DFT results

PBEsol ΔSCF on r2SCAN+rVV10 geometries gives an N atom (in H5N2Si; bonded to 2 H and N) of the adsorbed product of the step N-SiH2Cl* + N2H4 → N-SiH2(NHNH2)* + HCl (earlier: SiH2Cl2 binds at N-H and loses Cl as HCl) on β-Si$_{3}$N$_{4}$(0001) (6.0 NH$_{2}$/nm², 6.0 NH/nm²) (coverage 0.67 × 10¹⁴ cm⁻²) (remark: its lab check passed, but had no case like this; the product may have lower forms) a N 1s BE (vs. E$_{vac}$ of the adsorbate-free surface, one-point calibration to experiment) of 404.12 eV and a N 1s CLS relative to the substrate component of 3.57 eV. RPBE ΔSCF on r2SCAN+rVV10 geometries gives a surface N atom (bonded to 5 Ti, and to Si of the adsorbate; 0.1 Å above the adsorbate-free surface's top heavy atom) beside the adsorbed product of the step SiH3(NSi2H6) → SiH3* + NSi2H6* on clean TiN(100) slab (coverage 0.86 × 10¹⁴ cm⁻²) (remark: its lab check passed, but had no case like this; the program warned about the relaxation's electronic state; the product may have lower forms) an E$_{B}$(N 1s) (E$_{F}$ = 0, calibrated to one experimental line) of 397.62 eV and a N 1s CLS relative to the substrate component of 0.40 eV. HSE06 ΔSCF on r2SCAN+rVV10 geometries gives an N atom (in C6H6N; bonded to H and C, and to C of the surface; accepting an H bond from O, donating an H bond to O) of reacted aniline (split into C7H9N (with CH3 from the slab, with no bond to the surface) and H (on O)) on (101) surface of α-cristobalite SiO$_{2}$ with OCH$_{3}$ at a coverage of 4.9 nm⁻² (coverage 0.61 × 10¹⁴ cm⁻²) (remark: its lab check passed, but had no case like this; other products may be lower) a N 1s BE (vs. E$_{vac}$ of the adsorbate-free surface, one-point calibration to experiment) of 403.99 eV. PBEsol ΔSCF on r2SCAN+rVV10 geometries gives an N atom (in C2H6N; bonded to 2 C, and to Hf of the surface) of reacted SiH(NMe2)3 (split into C4H13N2Si (on Hf and O) and C2H6N (on Hf)) on clean (001)-oriented monoclinic HfO$_{2}$ surface (coverage 0.95 × 10¹⁴ cm⁻²) (remark: its lab check passed, but had no case like this; the surface is metastable, as it has a lower form; other products may be lower) a N 1s BE (vs. E$_{vac}$ of the adsorbate-free surface, one-point calibration to experiment) of 403.16 eV.